First-principles data

r2SCAN+rVV10 predicts that orthorhombic Rb2SnAs2 [Ibam, orthorhombic] has an energy of formation of -0.55 eV/atom.

r2SCAN+U gives monoclinic ZnNiF5 [C2/c, monoclinic] an energy of formation of -2.14 eV/atom.

DFT-r2SCAN gives tetragonal La5Cu2Au3Al15 [I4mm, tetragonal] an energy of formation of -0.64 eV/atom.

DFT-r2SCAN predicts that BaCaCoN2 [C2/m] has an energy of formation of -0.66 eV/atom.

r2SCAN+rVV10 predicts that monoclinic Ag2HgSe2 [P2_1/c, monoclinic] has an energy of formation of -0.17 eV/atom.

DFT-r2SCAN predicts that Sr2Ag5Cd5 [Cmmm] has an energy of formation of -0.24 eV/atom.

r2SCAN+rVV10 predicts that monoclinic Ag4TeO5 [C2/c, monoclinic] has an energy of formation of -0.58 eV/atom.

DFT-PBEsol gives orthorhombic Pb3CrO6 [Cmc2_1, orthorhombic] an energy of formation of -1.48 eV/atom.

DFT-r2SCAN gives Pr2C2H [C2/c] an energy of formation of -0.42 eV/atom.

r2SCAN+rVV10 predicts that tetragonal Cs2K [I4/mmm, tetragonal] (spin-paired calculation) has an energy of formation of 0.01 eV/atom.

r2SCAN+U predicts that tetragonal TiNbO4 [I4_1md, tetragonal] has an energy of formation of -3.11 eV/atom.

r2SCAN+rVV10 predicts that GeSiTe3 [P21/c] has an energy of formation of 0.04 eV/atom.

DFT-HSE06 predicts that orthorhombic SrCa2WN4 [Pbca, orthorhombic] has an energy of formation of -1.05 eV/atom.

DFT-r2SCAN predicts that orthorhombic NbW [Cmmm, orthorhombic] has an energy of formation of -0.04 eV/atom.

DFT-r2SCAN gives Co2Ir [Cmcm] an energy of formation of 0.05 eV/atom.

r2SCAN+U predicts that LiV4OF11 [P1] has an energy of formation of -3.11 eV/atom.

r2SCAN+U gives huntite-type lanthanum iron borate an energy of formation of -2.50 eV/atom.

r2SCAN+rVV10 gives rhombohedral CdAl4As4Se [R3m, rhombohedral] an energy of formation of -0.62 eV/atom.

DFT-r2SCAN gives trigonal CaTi2N3 [P-3m1, trigonal] an energy of formation of -1.73 eV/atom.

PBE0 gives orthorhombic calcium scandate [Cmcm, orthorhombic] an energy of formation of -3.53 eV/atom.

DFT-HSE06 predicts that rhombohedral CuScS2 [R-3m, rhombohedral] has an energy of formation of -1.44 eV/atom.

DFT-r2SCAN predicts that tetragonal NaNi4P2 [P4_2/mnm, tetragonal] has an energy of formation of -0.49 eV/atom.

DFT-r2SCAN gives monoclinic Sc3PdGa3 [C2/m, monoclinic] an energy of formation of -0.76 eV/atom.

DFT-r2SCAN predicts that trigonal lutetium oxysulfide [P-3m1, trigonal] has an energy of formation of -3.44 eV/atom.